DFT results

Pd2Si2U (Fmmm, #69), Co incorporated on the Pd sublattice, 1 out of 12 | DFT-PBEsol | mean density of states in a window of roughly ±0.4 eV centred on EF 1.492 states/eV per atom | spin polarisation of the electronic states near the Fermi level -0.35 % | net magnetic moment of the simulation cell (spin only) 0.814 Bohr magnetons | largest single-site spin moment (m_max) 1.850 Bohr magnetons
rhombohedral Al4C3 (R-3m), Ge substituting for C (5-fold site), 1 in 27 | DFT-r2SCAN | lattice parameter a 3.364 angstrom | lattice parameter c 25.25 angstrom | average nearest-neighbor distance at the 5-coordinate dopant site 2.273 angstrom | volume change per atom 2.865 %
Ag3AsO4 (P-43n, #218), Se incorporated on the As sublattice, 1 out of 4 | DFT (LDA) | mean density of states in a window of roughly ±0.4 eV centred on EF 0.051 states/eV per atom
CdPb2SSe2 (Imm2, #44), (010) face, film thickness 8.9 Å | DFT-r2SCAN | IP 4.60 eV
Mg2PdO4 (Cmmm), S substituting for O (4-fold site), 6.25% S | DFT-HSE06 | calculated largest energy gap near the Fermi level 2.728 eV | calculated energy gap between occupied and unoccupied states 2.728 eV
HfTi3O8 (Immm) | DFT-HSE06 | mean Hf–neighbor distance (6 nearest neighbors) 2.063 angstrom
Co4Si3Zn (R3, #146) | DFT-r2SCAN | mean density of states in a window of roughly ±0.4 eV centred on EF 0.366 states/eV per atom | spin polarisation of the electronic states near the Fermi level -25.76 % | largest single-site spin moment (m_max) 0.693 Bohr magnetons
Au7Ni (Fm-3m, #225) | DFT-r2SCAN | lattice parameter a 8.117 angstrom
C2NZr6 (P-31m, #162), Nb incorporated on the Zr sublattice, 1 out of 18 | DFT-HSE06 (remark: doubtful: the cells may differ in a second way, such as a distortion that only some of them made, so their differences needn't come from the stated change) | substitution energy E_sub 0.36 eV
AlCuPt (F-43m, #216), (110) face, film thickness 10.2 Å | DFT-HSE06 | mean density of states in a window of roughly ±0.2 eV centred on EF 0.257 states/eV per atom
CGa2Ti6 (P-62m, #189), Ta incorporated on the Ti sublattice (14-fold site), 1 out of 18 | DFT-PBEsol | mean density of states in a window of roughly ±0.4 eV centred on EF 0.866 states/eV per atom
B3Hf3N2Zr3 (Cm, #8) | DFT-PBEsol | calculated energy gap 0.00 eV
ordered ZnSe0.5Te0.5 (P1, #1), P incorporated on the Se sublattice (site 1 of 2), 1 out of 8 | DFT-HSE06 | calculated largest energy gap near the Fermi level 1.983 eV | calculated energy gap between occupied and unoccupied states 0.000 eV [observed: undoped ZnSe0.5Te0.5 (alloy, F-43m): band gap 2.12 eV]
Ni2Si (Pmmn, #59), neutral antisite Si on the Ni sublattice (13-fold site), 36-atom supercell, Si-rich conditions | SOGGA11 (remark: doubtful: it includes the strain energy of another functional's geometry) | E_form 1.57 eV
S8V5 (C2/m, #12), P incorporated on the vanadium sublattice (site 1 of 3), 5% P doping | DFT-PBEsol | mean density of states in a window of roughly ±0.4 eV centred on EF 0.636 states/eV per atom | spin polarisation of the electronic states near the Fermi level 15.54 % | net magnetic moment of the simulation cell (spin only) 4.926 Bohr magnetons | largest single-site spin moment (m_max) 1.410 Bohr magnetons
Ag4CaLaMg2 (R-3m, #166) | r2SCAN+D4 | mean density of states in a window of roughly ±0.4 eV centred on EF 0.538 states/eV per atom
YNiAs (Cmcm) | SevenNet-l3i5 (machine-learned potential) | Debye temperature (elastic) 320.1 K
ordered InP0.5Sb0.5 (I-42d, #122), (110) face, film thickness 6.6 Å | r2SCAN+D3(BJ) | IP 5.01 eV
Co3Ir2 (I4/mmm, #139), Ni incorporated on the Ir sublattice, 1 out of 10 | DFT-PBEsol | substitution energy E_sub -0.10 eV
Ag4CoFeSc6 (Amm2, #38) | TM (remark: doubtful: it includes the strain energy of another functional's geometry) | enthalpy of formation -0.18 eV per atom
BCo6Ge2 (P-62m, #189), Ga incorporated on the Ge sublattice, 1 out of 6 | DFT-HSE06 (remark: doubtful: it includes the strain energy of another functional's geometry) | substitution energy E_sub -0.96 eV
Ge6Se7Sn2Te (Pm, #6), neutral interstitial Te, 32-atom simulation cell, with respect to the elemental phases | r2SCAN+rVV10 | E_form 1.99 eV
SeTeZr (C2/m, #12), two-dimensional (2D) nanosheet, 2 ML | TM | mean density of states in a window of roughly ±0.2 eV centred on EF 0.120 states/eV per atom
Al4NiSc (P21/m, #11), (110) face, film thickness 7.6 Å | AM05 | WF 3.70 eV